Simulation summary

SnGeSe4 [C2], -1% uniaxial strain along [100] by r²SCAN → lowest optical phonon at the zone centre (negative if imaginary) 50.23 cm⁻¹
HgZn4Se4Te [Imm2] by PBEsol → lowest optical phonon at the zone centre (negative if imaginary) 20.66 cm⁻¹, mean lattice thermal conductivity at 300 K 2.321 W/(m K), mean lattice thermal conductivity at 300 K with a single isotope of each element 2.378 W/(m K)
SnGe2Si5 [P3m1] by PET-OMat-S (machine-learned potential) → lowest optical phonon at the zone centre (negative if imaginary) 25.24 cm⁻¹
Ir₃Ga₂Al [P4/mmm, tetragonal], under biaxial strain of -0.75% in the (001) plane by PBEsol → lowest optical phonon at the zone centre (negative if imaginary) 70.39 cm⁻¹
YOs₂GeAs [I4mm, tetragonal] by r²SCAN → lowest optical phonon at the zone centre (negative if imaginary) 106.7 cm⁻¹
ZnGaAlSeS₂Te [P1, triclinic] by r²SCAN → lowest optical phonon at the zone centre (negative if imaginary) 76.63 cm⁻¹, mean electronic relative permittivity 6.145, long-wavelength refractive index (mean over directions) 2.479
CdZn₂SSe₂ [Cm, monoclinic], uniaxially strained by +3% along [100], zero transverse strain by r²SCAN → lowest optical phonon at the zone centre (negative if imaginary) 56.04 cm⁻¹, mean electronic relative permittivity 6.215, long-wavelength refractive index (mean over directions) 2.493
LuNi4In [F-43m] by r²SCAN → lowest optical phonon at the zone centre (negative if imaginary) 121.5 cm⁻¹
Ga3In2P4Sb [Cm] by r²SCAN → lowest optical phonon at the zone centre (negative if imaginary) 55.98 cm⁻¹
BaZrS₃ [Cmmm, orthorhombic] by r²SCAN → lowest optical phonon at the zone centre (negative if imaginary) 48.69 cm⁻¹
MgZn₃S₂Te₂ [R3m, rhombohedral] by PET-OMAD-S (machine-learned potential) → lowest optical phonon at the zone centre (negative if imaginary) 35.30 cm⁻¹
InAlSn2 [P4/mmm] by PBEsol → lowest optical phonon at the zone centre (negative if imaginary) 46.66 cm⁻¹